Simulation summary

beta-Mg<sub>2</sub>O<sub>4</sub>Si, substitutional C on the Si site (CSi), 1 in 8 by HSE06 -> energy of substitution 6.3 eV
AsHf<sub>2</sub> (space group P31m, no. 157), substitutional Pb on the As site (PbAs) (site 1 of 2), 1 in 9 by MACE-MPA-0 (machine-learned potential) -> energy of substitution 3.6 eV
O<sub>7</sub>P<sub>2</sub>V (space group P2<sub>1</sub>, no. 4), substitutional Nb on the vanadium site (Nb<sub>V</sub>), 1 in 4 by PBEsol -> energy of substitution -1.7 eV
ordered HfS<sub>1.5</sub>Te<sub>0.5</sub>, substitutional As on the Te site (AsTe) in a sheet, 1 in 6 by r2SCAN+SOC (remark: doubtful: it includes the strain energy of another functional's geometry) -> energy of substitution 1.2 eV
BPt<sub>2</sub> (space group P6<sub>3</sub>/mmc, no. 194), substitutional Cd on the Pt site (CdPt), 1 in 16 by PBEsol -> energy of substitution 0.2 eV
rock-salt GaN (space group Fm-3m), Pt substituting for Ga, 1 in 27 by MS0 (remark: doubtful: it includes the strain energy of another functional's geometry) -> energy of substitution 2.9 eV
MoN (space group P3m1, no. 156), substitutional Re on the Mo site (ReMo), 1 in 18 by HSE06 -> energy of substitution 1.9 eV
stannite Cu2ZnSiTe4 (space group I-42m), Ag substituting for Cu, 1 in 8 by PBEsol -> energy of substitution 0.2 eV